Calculated properties

Br₂NbS₂ (C2/m, no. 12) by derived from a calculation of effective masses (r²SCAN on HSE06+D3's structure, without spin-orbit coupling) -> limited density-of-states mass of the electrons in r2SCAN 1.17 mₑ
Ca4Si3O9(OH)2 (Ama2) by DFT (r2SCAN) (remark: without LO-TO splitting) -> highest zone-center phonon 3767 cm⁻¹
FeOCl-type BrNZr by DFT (r2SCAN) -> magnetic moment 0.00 μB per atom
ordered Na₀.₅Li₀.₅Ga₂ (P6/mmm, no. 191) by DFT (r2SCAN) -> formation energy -0.23 eV per atom
Br₆CsPb₂Rb (Pm, no. 6) by r²SCAN+rVV10 -> hole mass in the heaviest direction 0.44 mₑ, holes' distance to the next band at their edge 1.05 eV, electrons' least distance to the next band, among the states near their edge 0.19 eV, holes' least distance to the next band, among the states near their edge 0.90 eV
SrCaPt (F-43m) by DFT-PBEsol -> density 6.04 g/cm³, states at Fermi level 0.17 per eV per atom
CaGeH (R-3m, no. 166) by PBEsol with the coupling to phonons -> Sommerfeld coefficient γ 1.25 mJ/(mol K²)
CmCl3 (P63/m) by DFT (r2SCAN) -> formation energy -2.55 eV per atom
Br₄OW (I4, no. 79) by r²SCAN+rVV10 -> electron effective mass 1.28 electron masses
HgZn(SeCN)4 (I-4) by DFT (r2SCAN) -> density 3.66 g/cm³, energy above competing phases 347 meV/atom, cohesive energy 4.22 eV/atom
NaLi2AsS4 (Pna21) by DFT (r2SCAN) -> volume 23.1 Å³ per atom
TiPdSb (F-43m) by DFT (r2SCAN) -> volume 20.1 Å³ per atom
NZr₃ (P6₃/mmc, no. 194) by DFT-PBEsol -> magnetic moment 0.00 μB per atom
YNi4P2 (P42/mnm) by r²SCAN+rVV10 -> magnetic moment 0.00 μB per atom
Ge2S3 (Cmcm) by r²SCAN+rVV10 -> density 3.18 g/cm³, energy above competing phases 33 meV/atom, cohesive energy 3.80 eV/atom
B₆Mo₂Sc (R-3m, no. 166) by isotropic Eliashberg theory in r²SCAN -> superconducting temperature by isotropic Eliashberg theory in r2SCAN 7.1 K
Ga₂NbO₈Sb (P2, no. 3) by DFT (r2SCAN) -> hole mass in the heaviest direction 15.67 mₑ, holes' distance to the next band at their edge 0.12 eV, electrons' least distance to the next band, among the states near their edge 0.67 eV, holes' least distance to the next band, among the states near their edge 0.00 eV
PrYO3 (Pnma) by DFT (r2SCAN) -> formation energy -3.69 eV per atom
CsSnBrCl2 (P4/mbm) by r²SCAN+rVV10 -> mean mass of the heavier carrier 0.17 mₑ
Bi₂ClF (C2/m, no. 12) by hybrid DFT (HSE06) -> calculated least direct gap 0.82 eV
SnTeZr (P4/nmm, no. 129) by DFT (r2SCAN) -> plasma energy in r2SCAN 2.16 eV, resistivity at 300 K of a square wire 8 nm wide in r2SCAN 82.5 μΩ cm, phonon-limited resistivity at 77 K by Ziman's formula in r2SCAN 6.14 μΩ cm, rise of the phonon-limited resistivity with temperature at 300 K in r2SCAN 0.36 % per K, Drude lifetime of the electrons at 300 K 27.9 fs, ratio of the highest to the lowest resistivity by direction in r2SCAN 8.45
Te2SeO7 (Pmn21) by G0W0 with spin-orbit coupling -> calculated band gap 5.17 eV
NaSe₂Sn (R-3m, no. 166) by r²SCAN+rVV10 -> formation energy -0.79 eV per atom
N₃RbTi₂ (P-3m1, no. 164) by DFT (r2SCAN) -> calculated least direct gap 1.65 eV